crystal; system; functional; remark; result
CCHCHCHC(C)CHC + O → CCHC(C)CHCHCC + OH reaction with all species adsorbed on Ru(0001); -; RPBE//rev-vdW-DF2; not checked against measurements; reaction energy with each species adsorbed separately 1.26 eV
amorphous SiO2 surface bearing 4.1 OH groups per nm²; "reaction [C4H12NSi]* + Ru(chd)(CO)3 → [C4H12NSi]Ru(chd)(CO)2* + CO (Ru(chd)(CO)3 = tricarbonyl(1,3-cyclohexadiene)ruthenium) at a full inhibitor layer of bis(dimethylamino)dimethylsilane (bound by SiMe2(NMe2)2 + H* → SiC4H12N* + C2H7N; 2.1 per nm²), surface cell area 1.45 nm²"; r²SCAN+rVV10; "not checked against measurements; one patch of a glass that a learned potential made; the slab has a lower form"; energy change of reaction from isolated reactants to adsorbed products 0.73 eV
dissociation of adsorbed SiH3 into adsorbed SiH2 and H on Mo(321); -; r²SCAN+rVV10//rev-vdW-DF2; not checked against measurements; reaction energy with each species adsorbed separately -0.52 eV